Simulation summary

DFT-r2SCAN run on low-density amorphous InGaZnO4 (4.75 g/cm³), O atom (neighbours Zn at 1.90 Å (which has 4 O), Zn at 1.95 Å (4 O), In at 2.08 Å (5 O), Zn at 2.15 Å (3 O); 3.63 Å from the defect) at an O vacancy holding one H (charge +1; as H on metal; the missing O was bonded to 2 In and 1 Ga; nearest metals Ga at 1.9 Å, In at 2.4 Å, In at 2.9 Å, Zn at 3.3 Å and Zn at 4.0 Å) (remark: not checked against measurements; a learned potential made the glass; without the cell's charged background, about 0.2 eV higher per unit of positive charge; with the core hole its sign may differ) finished: initial-state O 1s binding-energy shift (relative to its element's mean in the defect-free film) = -0.17 eV, initial-state O 1s binding-energy shift (relative to the same atom without the defect) = 0.76 eV